Pt$_4$SiGe$_3$ (I4mm, #107) was studied in rSCAN, where its calculated band gap equals 0.00 eV.

Sb$_{\mathrm{Pb}}$ in lead scandium tantalate (Amm2, #38) (1/6 substitution) was studied in DFT-PBE (remark: doubtful), where its substitution energy equals 1.69 eV.

A (111)-oriented surface of L12 Ni$_3$Mn (slab thickness = 6.1 Å) was studied in DFT-PBEsol, where its E$_{surf}$ equals 2.45 J m-2.

YIn$_2$Ga$_3$N$_6$ (P31m, #157) was studied in rev-vdW-DF2, where its electron band mass equals 0.15 m_0.